Relaxed structures from a DFT study of a free-standing (010) film of 6 cation layers cut from polar orthorhombic (Pca21) Hf0.5Zr0.5O2; polar axis c, Hf and Zr in alternate planes, 2×1 cell, bare, doped with 2 Gd for Hf and 1 O vacancy per 53 Å² cell

They can include metastable forms, forms that only their symmetry keeps from distorting, and reference structures, such as a clean host or a free molecule. Many lattices were held, and may come from another functional. Learned potentials proposed many of the starting structures, and made any amorphous part.

A film (2 Gd, 10 Hf, 47 O and 12 Zr atoms), relaxed in r2SCAN+rVV10:
71
Lattice="10.1229 0 0 -0.0189 5.2481 0 0 0 28.8" pbc="T T F"
O 2.15 4.442 7.008
O 5.013 4.361 7.028
O 10.058 1.367 7.198
O 7.231 1.436 7.329
Zr 3.497 3.453 7.972
Hf 6.245 0.02 8.265
Hf 1.172 0.306 8.297
Zr 8.757 2.21 8.375
O 2.333 1.928 8.879
O 0.005 3.882 9.142
O 7.52 3.867 9.12
O 5.039 1.138 9.489
O 4.963 3.736 9.486
O 2.542 4.525 9.58
O 7.578 1.135 9.821
O 10.099 1.278 9.846
Hf 6.262 2.598 10.571
Hf 1.329 2.853 10.563
Zr 8.814 4.928 10.646
Zr 4.111 5.113 10.866
O 8.128 3.142 11.56
O 3.124 3.168 11.603
O 0.487 4.42 11.661
O 5.761 4.265 11.769
O 5.452 1.558 12.147
O 0.646 1.876 12.349
O 8.211 0.549 12.419
O 2.996 0.579 12.363
Hf 1.227 0.098 13.33
Zr 3.741 2.363 13.338
Zr 8.919 2.375 13.275
Hf 6.397 0.065 13.413
O 5.072 3.734 14.292
O 0.006 3.773 14.348
O 2.505 3.934 14.299
O 7.602 3.91 14.326
O 0.016 1.15 14.727
O 5.084 1.15 14.679
O 2.52 1.296 14.727
O 7.601 1.318 14.708
Hf 1.257 2.707 15.684
Hf 6.346 2.71 15.676
Zr 3.79 4.988 15.666
Zr 8.861 4.99 15.715
O 3.12 3.186 16.615
O 5.688 4.486 16.611
O 8.175 3.193 16.671
O 0.565 4.429 16.74
O 3.112 0.547 17.395
O 8.176 0.592 17.418
O 0.602 1.816 17.406
O 5.635 1.84 17.397
Zr 3.785 2.341 18.324
Hf 1.252 0.089 18.44
Hf 6.314 0.119 18.358
Zr 8.884 2.375 18.405
O 5.027 3.871 19.208
O 2.537 3.819 19.271
O 7.506 3.91 19.285
O 10.093 3.84 19.465
O 2.591 1.286 19.727
O 7.551 1.317 19.725
O 0.015 1.166 19.773
O 5.092 1.144 19.927
Zr 6.303 2.817 20.65
Zr 3.716 4.883 20.66
Gd 1.325 2.706 20.804
Gd 8.726 5.004 20.783
O 2.029 4.601 21.715
O 7.878 3.234 21.792
O 4.883 3.708 21.771

A film (2 Gd, 10 Hf, 47 O and 12 Zr atoms), relaxed in r2SCAN+rVV10:
71
Lattice="10.1229 0 0 -0.0189 5.2481 0 0 0 29" pbc="T T F"
O 4.95 4.412 7.045
O 2.088 4.497 7.021
O 9.991 1.417 7.209
O 7.163 1.49 7.341
Zr 3.432 3.507 7.988
Hf 6.18 0.074 8.281
Hf 1.107 0.359 8.31
Zr 8.692 2.264 8.384
O 2.269 1.98 8.892
O 7.454 3.921 9.137
O 10.062 3.935 9.15
O 4.975 1.185 9.51
O 4.9 3.786 9.506
O 2.477 4.576 9.594
O 7.514 1.19 9.832
O 10.033 1.333 9.856
Hf 6.195 2.647 10.588
Hf 1.263 2.904 10.579
Zr 8.753 4.984 10.656
Zr 4.04 5.159 10.886
O 3.051 3.216 11.628
O 8.051 3.203 11.577
O 0.427 4.479 11.663
O 5.657 4.283 11.819
O 5.383 1.595 12.161
O 2.93 0.636 12.379
O 8.135 0.599 12.422
O 0.57 1.926 12.357
Hf 1.158 0.156 13.339
Zr 8.839 2.433 13.294
Hf 6.335 0.109 13.427
Zr 3.699 2.408 13.355
O 10.056 3.842 14.326
O 2.455 3.99 14.31
O 5.019 3.754 14.379
O 7.521 3.969 14.353
O 5.038 1.168 14.712
O 10.067 1.205 14.732
O 2.469 1.351 14.746
O 7.528 1.384 14.701
Hf 1.193 2.766 15.646
Zr 3.762 5.008 15.681
Zr 8.743 5.05 15.724
Hf 6.293 2.727 15.78
O 8.121 3.249 16.667
O 2.992 3.309 16.71
O 0.407 4.469 16.715
O 5.554 4.485 16.763
O 3.116 0.688 17.393
O 7.971 0.705 17.378
O 0.551 1.94 17.367
O 5.547 1.897 17.478
Hf 1.341 0.11 18.224
Zr 8.825 2.337 18.403
Hf 6.217 0.127 18.498
Zr 3.71 2.424 18.457
O 7.5 3.896 19.213
O 2.209 3.834 19.303
O 10.006 0.801 19.399
O 4.881 3.856 19.525
O 2.393 1.271 19.767
O 4.961 1.155 19.874
O 7.607 1.276 19.856
O 9.728 3.387 20.23
Gd 6.369 2.786 20.78
Gd 3.419 4.879 20.821
Zr 8.788 5.096 20.884
Zr 1.09 2.279 20.974
O 7.251 4.427 21.922
O 0.067 0.878 21.979
O 2.514 3.201 21.955

A film (2 Gd, 10 Hf, 47 O and 12 Zr atoms), relaxed in r2SCAN+rVV10:
71
Lattice="10.1229 0 0 -0.0189 5.2481 0 0 0 28.9" pbc="T T F"
O 4.949 4.434 7.011
O 2.088 4.514 6.984
O 9.989 1.436 7.169
O 7.159 1.511 7.306
Zr 3.432 3.527 7.954
Hf 6.178 0.096 8.248
Hf 1.106 0.379 8.27
Zr 8.691 2.285 8.346
O 2.268 2 8.854
O 7.453 3.942 9.102
O 10.061 3.954 9.109
O 4.974 1.206 9.48
O 4.901 3.808 9.473
O 2.478 4.597 9.557
O 7.513 1.212 9.797
O 10.03 1.354 9.813
Hf 1.261 2.925 10.539
Hf 6.195 2.668 10.554
Zr 8.753 5.005 10.618
Zr 4.038 5.179 10.854
O 8.047 3.224 11.54
O 3.049 3.237 11.591
O 0.432 4.505 11.618
O 5.647 4.298 11.796
O 5.387 1.614 12.131
O 0.565 1.944 12.311
O 8.132 0.611 12.385
O 2.937 0.658 12.352
Hf 1.156 0.183 13.298
Zr 3.709 2.442 13.317
Zr 8.834 2.452 13.254
Hf 6.337 0.132 13.398
O 10.047 3.865 14.257
O 2.454 4.013 14.274
O 7.517 3.993 14.339
O 5.025 3.774 14.36
O 5.052 1.203 14.694
O 10.064 1.236 14.692
O 2.474 1.395 14.705
O 7.532 1.413 14.656
Hf 1.171 2.799 15.596
Zr 3.766 5.049 15.625
Zr 8.743 5.068 15.699
Hf 6.329 2.754 15.774
O 0.437 4.532 16.594
O 8.165 3.259 16.65
O 2.916 3.419 16.729
O 5.55 4.514 16.733
O 7.909 0.727 17.32
O 3.175 0.773 17.309
O 0.569 1.981 17.355
O 5.558 1.974 17.511
Hf 1.396 0.092 18.141
Zr 8.876 2.258 18.399
Zr 3.676 2.515 18.412
Hf 6.175 0.187 18.466
O 7.476 3.892 19.149
O 9.91 0.541 19.201
O 2.182 3.894 19.364
O 4.859 3.976 19.502
O 2.395 1.343 19.575
O 7.52 1.288 19.837
O 4.935 1.268 19.93
O 9.676 3.062 20.31
Zr 6.326 2.838 20.448
Gd 3.298 5.021 20.95
Zr 1.303 2.319 20.959
Gd 8.871 4.995 20.953
O 0.941 0.531 21.73
O 2.807 3.122 21.916
O 7.053 3.866 21.882

A film (2 Gd, 10 Hf, 47 O and 12 Zr atoms), relaxed in r2SCAN+rVV10:
71
Lattice="10.1229 0 0 -0.0189 5.2481 0 0 0 29" pbc="T T F"
O 5.094 4.377 7.029
O 2.231 4.475 7.018
O 0.023 1.401 7.206
O 7.318 1.456 7.326
Zr 3.575 3.48 7.979
Hf 6.325 0.045 8.262
Hf 1.254 0.337 8.309
Zr 8.837 2.235 8.378
O 2.413 1.959 8.895
O 7.598 3.891 9.117
O 0.085 3.913 9.153
O 5.118 1.167 9.48
O 5.04 3.767 9.491
O 2.622 4.555 9.588
O 7.655 1.156 9.82
O 0.054 1.309 9.856
Hf 6.342 2.623 10.566
Hf 1.406 2.885 10.576
Zr 8.894 4.954 10.65
Zr 4.191 5.148 10.869
O 3.192 3.211 11.622
O 8.212 3.166 11.554
O 0.566 4.455 11.675
O 5.829 4.277 11.775
O 5.523 1.575 12.132
O 3.073 0.614 12.367
O 8.283 0.578 12.42
O 0.729 1.906 12.362
Hf 1.323 0.128 13.341
Zr 3.826 2.394 13.343
Zr 8.987 2.392 13.277
Hf 6.463 0.077 13.412
O 0.091 3.797 14.348
O 5.132 3.758 14.311
O 7.67 3.908 14.288
O 2.603 3.994 14.363
O 5.15 1.157 14.645
O 0.1 1.173 14.734
O 7.665 1.325 14.721
O 2.623 1.343 14.754
Hf 6.352 2.714 15.677
Hf 1.383 2.762 15.668
Zr 8.922 5.007 15.662
Zr 3.901 5.05 15.78
O 8.139 3.211 16.634
O 5.775 4.504 16.628
O 3.157 3.256 16.735
O 0.569 4.363 16.802
O 5.56 1.779 17.308
O 8.304 0.49 17.416
O 0.74 1.766 17.358
O 3.145 0.568 17.504
Zr 9.12 2.491 18.183
Hf 6.451 0.224 18.372
Hf 1.323 0.109 18.489
Zr 3.812 2.401 18.481
O 5.124 3.902 19.165
O 7.597 1.813 19.292
O 9.958 3.976 19.37
O 2.479 3.925 19.535
O 0.018 1.284 19.755
O 5.241 1.262 19.825
O 2.564 1.365 19.884
O 7.327 4.46 20.189
Zr 6.441 2.71 20.824
Gd 3.998 4.995 20.752
Gd 1.046 2.904 20.862
Zr 8.872 0.25 20.956
O 7.875 1.719 21.896
O 4.897 3.353 21.878
O 0.131 4.597 21.982

A film (2 Gd, 10 Hf, 47 O and 12 Zr atoms), relaxed in r2SCAN+rVV10:
71
Lattice="10.1229 0 0 -0.0189 5.2481 0 0 0 29" pbc="T T F"
O 5.072 4.332 7.028
O 2.21 4.425 7.018
O 0.004 1.352 7.207
O 7.299 1.409 7.324
Zr 3.556 3.432 7.979
Hf 1.236 0.288 8.31
Hf 6.288 5.245 8.259
Zr 8.819 2.188 8.378
O 2.395 1.909 8.896
O 7.579 3.842 9.114
O 0.067 3.863 9.153
O 5.1 1.115 9.48
O 5.021 3.715 9.49
O 2.603 4.505 9.589
O 7.637 1.105 9.816
O 0.037 1.259 9.857
Hf 6.324 2.572 10.563
Hf 1.388 2.834 10.578
Zr 8.877 4.904 10.647
Zr 4.171 5.095 10.87
O 8.197 3.115 11.548
O 3.173 3.163 11.626
O 0.547 4.404 11.676
O 5.802 4.217 11.779
O 5.503 1.524 12.127
O 8.258 0.534 12.412
O 3.057 0.567 12.368
O 0.717 1.856 12.368
Hf 1.311 0.068 13.342
Zr 3.81 2.342 13.348
Zr 8.969 2.337 13.276
Hf 6.443 0.029 13.405
O 5.112 3.71 14.331
O 7.647 3.85 14.257
O 0.073 3.747 14.354
O 2.592 3.938 14.366
O 5.134 1.106 14.636
O 0.081 1.105 14.725
O 7.643 1.259 14.721
O 2.618 1.275 14.768
Hf 1.369 2.69 15.65
Hf 6.339 2.666 15.685
Zr 8.881 4.942 15.655
Zr 3.921 4.996 15.801
O 8.152 3.132 16.562
O 5.801 4.469 16.642
O 3.137 3.201 16.731
O 0.481 4.209 16.861
O 0.771 1.64 17.303
O 5.489 1.728 17.286
O 8.306 0.435 17.439
O 3.141 0.468 17.566
Zr 9.158 2.475 18.143
Hf 6.481 0.266 18.401
Zr 3.751 2.308 18.472
Hf 1.251 5.245 18.483
O 7.494 2.014 19.141
O 5.083 3.88 19.13
O 9.923 3.896 19.45
O 2.443 3.772 19.531
O 0.003 1.194 19.614
O 5.134 1.219 19.836
O 2.523 1.213 19.966
O 7.268 4.728 20.29
Zr 3.929 4.911 20.445
Gd 6.495 2.77 20.925
Zr 9.036 0.191 20.98
Gd 0.902 2.749 21.019
O 8.648 1.994 21.723
O 4.661 3.87 21.868
O 0.373 4.643 21.982

A film (2 Gd, 10 Hf, 47 O and 12 Zr atoms), relaxed in r2SCAN+rVV10:
71
Lattice="10.1229 0 0 -0.0189 5.2481 0 0 0 29.3" pbc="T T F"
O 4.96 4.386 7.007
O 2.105 4.487 6.995
O 9.99 1.401 7.178
O 7.167 1.482 7.299
Zr 3.449 3.503 7.968
Hf 6.175 0.076 8.241
Hf 1.111 0.343 8.272
Zr 8.685 2.248 8.351
O 2.272 1.971 8.837
O 7.456 3.916 9.057
O 10.076 3.918 9.12
O 4.958 1.196 9.457
O 4.9 3.809 9.484
O 2.476 4.573 9.591
O 7.497 1.173 9.798
O 10.037 1.306 9.822
Hf 1.307 2.883 10.515
Hf 6.174 2.648 10.557
Zr 8.743 4.964 10.587
Zr 4.083 5.169 10.893
O 8.044 3.161 11.457
O 3.074 3.165 11.597
O 0.371 4.342 11.697
O 5.745 4.326 11.771
O 5.327 1.584 12.092
O 0.662 1.824 12.266
O 2.965 0.524 12.437
O 8.241 0.506 12.405
Zr 8.97 2.469 13.093
Hf 1.136 0.095 13.314
Zr 3.7 2.385 13.35
Hf 6.397 0.206 13.421
O 7.343 1.943 14.197
O 4.999 3.779 14.283
O 2.373 3.895 14.332
O 9.973 3.825 14.402
O 10.007 1.197 14.636
O 5.031 1.165 14.74
O 2.396 1.342 14.71
O 7.405 4.438 14.831
Zr 3.748 4.984 15.527
Hf 1.075 2.695 15.666
Hf 6.457 2.773 15.906
Zr 8.884 0.001 15.96
O 7.967 1.562 16.725
O 2.526 3.604 16.898
O 5.019 4.076 16.887
O 0.139 4.138 16.979
O 3.161 0.889 17.144
O 0.464 1.492 17.298
O 7.644 4.019 17.296
O 5.561 1.718 17.494
Zr 1.645 0.003 18.153
Zr 3.874 2.594 18.157
Gd 9.003 2.742 18.487
Gd 6.223 5.136 18.546
O 2.465 1.598 19.444
O 2.917 4.159 19.434
O 7.774 1.18 19.547
O 5.222 3.355 19.687
O 0.3 4.362 19.688
O 7.802 3.783 20.308
Hf 1.542 2.987 20.547
O 5.213 0.82 20.571
O -0.001 1.758 20.664
Zr 8.844 0.222 20.919
Hf 6.55 2.314 21.086
Zr 4.248 4.424 21.2
O 2.517 3.748 22.039
O 7.721 1.123 22.205
O 5.51 3.448 22.305

A film (2 Gd, 10 Hf, 47 O and 12 Zr atoms), relaxed in r2SCAN+rVV10:
71
Lattice="10.1229 0 0 -0.0189 5.2481 0 0 0 29.3" pbc="T T F"
O 4.93 4.387 7.037
O 2.07 4.485 7.017
O 9.966 1.4 7.201
O 7.139 1.471 7.333
Zr 3.411 3.492 7.985
Hf 6.153 0.057 8.274
Hf 1.084 0.343 8.302
Zr 8.664 2.248 8.374
O 2.244 1.966 8.882
O 7.428 3.906 9.126
O 10.042 3.917 9.144
O 4.942 1.172 9.495
O 4.87 3.778 9.502
O 2.45 4.562 9.598
O 7.485 1.179 9.827
O 10.007 1.316 9.846
Hf 6.155 2.628 10.581
Hf 1.249 2.891 10.563
Zr 8.727 4.977 10.643
Zr 4.026 5.151 10.895
O 3.028 3.191 11.632
O 7.996 3.188 11.57
O 0.391 4.436 11.676
O 5.645 4.27 11.809
O 5.345 1.558 12.143
O 0.541 1.896 12.331
O 8.162 0.542 12.418
O 2.909 0.591 12.397
Zr 8.845 2.472 13.241
Hf 1.123 0.156 13.33
Hf 6.337 0.085 13.437
Zr 3.706 2.406 13.356
O 5.016 3.734 14.359
O 10.025 3.856 14.369
O 2.404 3.967 14.353
O 7.443 1.563 14.49
O 7.505 4.09 14.586
O 5.024 1.116 14.739
O 10.024 1.229 14.727
O 2.401 1.413 14.694
Zr 3.728 5.003 15.598
Hf 1.091 2.763 15.685
Zr 8.716 5.228 15.81
Hf 6.407 2.654 15.97
O 7.878 1.368 16.935
O 2.489 3.677 16.937
O 5.001 4.078 16.923
O 0.077 4.296 16.921
O 3.084 0.961 17.137
O 7.59 3.917 17.17
O 0.506 1.685 17.397
O 5.467 1.69 17.509
Zr 1.569 0.081 18.158
Zr 3.821 2.641 18.205
Gd 8.987 2.785 18.488
Gd 6.298 5.17 18.522
O 2.875 4.217 19.43
O 2.466 1.642 19.505
O 7.755 1.268 19.603
O 5.206 3.427 19.667
O 0.26 4.419 19.686
O 7.766 3.876 20.281
O 5.208 0.893 20.539
Hf 1.515 3.056 20.56
O 10.102 1.815 20.7
Zr 8.813 0.297 20.966
Hf 6.518 2.389 21.082
Zr 4.217 4.515 21.164
O 2.486 3.854 22.034
O 7.68 1.209 22.234
O 5.468 3.536 22.283

A film (2 Gd, 10 Hf, 47 O and 12 Zr atoms), relaxed in r2SCAN+rVV10:
71
Lattice="10.1229 0 0 -0.0189 5.2481 0 0 0 29" pbc="T T F"
O 5.125 4.338 6.99
O 2.265 4.444 6.979
O 0.048 1.362 7.161
O 7.342 1.425 7.273
Zr 3.606 3.448 7.946
Hf 6.351 0.016 8.218
Hf 1.282 0.303 8.267
Zr 8.861 2.207 8.324
O 2.44 1.925 8.854
O 0.116 3.876 9.105
O 7.624 3.862 9.082
O 5.139 1.129 9.435
O 5.065 3.737 9.457
O 2.644 4.521 9.556
O 7.682 1.138 9.761
O 0.079 1.277 9.812
Hf 6.355 2.579 10.529
Hf 1.435 2.851 10.53
Zr 8.915 4.931 10.595
Zr 4.215 5.114 10.845
O 3.207 3.18 11.598
O 8.196 3.155 11.55
O 0.572 4.407 11.642
O 5.817 4.202 11.764
O 5.53 1.513 12.075
O 3.086 0.588 12.332
O 8.304 0.551 12.321
O 0.744 1.884 12.321
Zr 9.043 2.405 13.231
Hf 1.334 0.073 13.298
Zr 3.855 2.362 13.319
Hf 6.525 0.025 13.355
O 5.127 3.786 14.341
O 2.604 3.91 14.322
O 0.011 3.906 14.383
O 7.7 3.958 14.442
O 7.725 1.301 14.539
O 0.127 1.117 14.62
O 5.209 1.091 14.586
O 2.688 1.301 14.737
Zr 3.899 5.014 15.533
Zr 8.91 5.187 15.678
Gd 1.2 2.686 15.84
Gd 6.52 2.626 15.853
O 8.883 1.864 16.756
O 5.059 3.972 16.987
O 2.614 4.106 17.018
O 0.04 4.31 17.248
O 7.577 4.332 17.247
O 5.174 1.283 17.325
O 2.242 1.429 17.497
Zr 3.783 2.683 18.044
Zr 8.856 2.993 18.447
Hf 1.438 5.15 18.6
Hf 6.105 5.141 18.554
O 7.5 1.457 19.144
O 0.014 1.433 19.217
O 5.011 3.596 19.443
O 2.53 3.574 19.468
O 0.019 4.007 19.938
O 7.516 4.014 19.919
O 5.106 0.872 20.138
O 2.416 0.84 20.241
Zr 8.837 0.436 20.666
Hf 6.277 2.44 20.811
Hf 1.257 2.427 20.857
Zr 3.759 4.507 21.006
O 0.047 1.256 21.846
O 7.467 1.257 21.8
O 2.341 3.573 22.021
O 5.205 3.58 21.992

A film (2 Gd, 10 Hf, 47 O and 12 Zr atoms), relaxed in r2SCAN+rVV10:
71
Lattice="10.1229 0 0 -0.0189 5.2481 0 0 0 29.2" pbc="T T F"
O 2.095 4.445 7.025
O 4.958 4.381 7.066
O 10.002 1.38 7.205
O 7.169 1.455 7.338
Zr 3.442 3.468 8.003
Hf 6.191 0.048 8.294
Hf 1.113 0.315 8.307
Zr 8.701 2.236 8.374
O 2.279 1.936 8.903
O 10.07 3.895 9.146
O 7.462 3.899 9.161
O 4.989 1.149 9.531
O 4.914 3.743 9.534
O 2.489 4.534 9.591
O 7.521 1.183 9.827
O 10.032 1.295 9.841
Hf 6.202 2.611 10.621
Hf 1.261 2.866 10.567
Zr 8.741 4.972 10.666
Zr 4.051 5.126 10.903
O 8.021 3.198 11.617
O 3 3.272 11.693
O 0.398 4.44 11.658
O 5.608 4.206 11.902
O 5.377 1.543 12.193
O 2.886 0.704 12.265
O 0.527 1.914 12.322
O 8.087 0.585 12.398
Hf 1.207 0.108 13.281
Zr 8.865 2.424 13.29
Zr 3.737 2.434 13.36
Hf 6.333 0.064 13.489
O 10.01 3.891 14.415
O 2.457 4 14.396
O 4.966 3.827 14.484
O 7.568 3.993 14.496
O 10.104 1.112 14.589
O 2.511 1.349 14.62
O 7.567 1.331 14.68
O 5.027 1.132 14.768
Zr 3.651 5.091 15.677
Zr 8.837 5.2 15.698
Gd 1.096 2.654 15.828
Gd 6.351 2.729 15.936
O 9.006 1.921 16.776
O 2.522 3.823 17.107
O 2.618 1.169 17.17
O 4.957 4.197 17.185
O 0.06 4.45 17.235
O 7.577 4.312 17.319
O 5.422 1.499 17.661
Zr 3.797 2.639 18.254
Zr 8.973 3.036 18.438
Hf 1.603 5.236 18.51
Hf 6.215 5.147 18.661
O 0.234 1.523 19.121
O 7.719 1.466 19.244
O 5.227 3.521 19.615
O 2.817 4 19.566
O 2.788 1.385 19.763
O 0.241 4.062 19.887
O 7.743 4.059 20.003
O 5.415 0.799 20.448
Zr 9.119 0.486 20.635
Hf 1.514 2.611 20.783
Hf 6.587 2.432 20.916
Zr 4.157 4.497 21.2
O 0.514 1.203 21.695
O 7.906 1.367 21.889
O 2.6 3.613 22.073
O 5.498 3.501 22.175

A film (2 Gd, 10 Hf, 47 O and 12 Zr atoms), relaxed in r2SCAN+rVV10:
71
Lattice="10.1229 0 0 -0.0189 5.2481 0 0 0 29.1" pbc="T T F"
O 5.118 4.384 7.006
O 2.267 4.483 7.007
O 0.028 1.401 7.196
O 7.334 1.489 7.298
Zr 3.616 3.504 7.979
Hf 6.332 0.086 8.234
Hf 1.275 0.341 8.282
Zr 8.844 2.246 8.367
O 2.434 1.971 8.842
O 7.615 3.918 9.033
O 0.123 3.916 9.143
O 5.112 1.214 9.445
O 5.063 3.832 9.489
O 2.634 4.576 9.605
O 7.648 1.16 9.796
O 0.084 1.296 9.846
Hf 6.337 2.663 10.547
Hf 1.484 2.877 10.52
Zr 8.901 4.952 10.583
Zr 4.243 5.184 10.905
O 8.232 3.136 11.401
O 3.244 3.167 11.587
O 0.496 4.268 11.772
O 5.934 4.35 11.769
O 5.456 1.608 12.065
O 0.894 1.791 12.287
O 8.429 0.482 12.405
O 3.116 0.504 12.452
Zr 9.226 2.526 13.053
Hf 6.579 0.313 13.348
Hf 1.273 0.064 13.375
Zr 3.78 2.373 13.365
O 7.512 2.115 14.006
O 5.046 3.844 14.291
O 2.495 3.862 14.358
O 9.97 3.919 14.48
O 0.008 1.166 14.634
O 5.151 1.206 14.662
O 2.592 1.257 14.779
O 7.381 4.76 15.023
Zr 3.894 5.014 15.498
Gd 1.182 2.693 15.881
Gd 6.555 2.752 15.853
Zr 9.007 0.026 15.974
O 8.74 1.89 16.789
O 2.637 4.103 17.023
O 5.091 4.102 17.013
O 0.087 4.259 17.356
O 2.313 1.436 17.538
O 5.34 1.416 17.468
O 7.654 4.291 17.542
Zr 3.852 2.735 18.061
Zr 8.859 2.99 18.635
Hf 6.146 5.187 18.643
Hf 1.514 5.163 18.664
O 0.072 1.401 19.258
O 7.583 1.429 19.315
O 2.606 3.581 19.509
O 5.094 3.59 19.505
O 0.084 3.996 20.019
O 7.6 3.972 20.143
O 2.48 0.835 20.294
O 5.173 0.852 20.275
Zr 8.884 0.418 20.803
Hf 1.325 2.428 20.905
Hf 6.332 2.426 20.951
Zr 3.826 4.503 21.066
O 7.526 1.245 21.946
O 0.121 1.277 21.919
O 2.387 3.58 22.069
O 5.227 3.563 22.094
